Simulation summary

compound	space group	method	modulus of rigidity [GPa]	elastic modulus (E) [GPa]	lateral contraction ratio ν	calculated density [g/cm3]	modulus of hydrostatic compression [GPa]	universal elastic anisotropy index
Mg5 Rh1	C2/m, #12	DFT-r2SCAN	32.4	80.1	0.24	3.20	48.2	3.4
Ga1 Ni1 Te1	R-3m, #166	r2SCAN+rVV10	23.2	60.9	0.31	7.39	50.3	1.2